Simulation summary

Task: estimate the LAK on r2SCAN geometries result for an O atom (bonded to 3 Ga at 1.87 to 1.98 Å) in amorphous InGaZnO4 (defect-free, quenched sample 8) (remark: such values missed their lab check; a learned potential made the glass).
Answer: C_Q (e²qQ/h) of ¹⁷O 3.03 MHz